First-principles data

## magnesium oxide, mercury-on-magnesium substitution, charge -1, spin 1/2, about Oh symmetry, nucleus: Hg with 6 O at 2.36 Å, part of the defect and with the most spin
DD-PBE0 on HSE06 geometries results
remark: the isotropic part lacks core polarization
isotropic ¹⁹⁹Hg hyperfine coupling a: 26225 MHz
anisotropic ¹⁹⁹Hg hyperfine constant b (A∥ = a + 2b): 0.00 MHz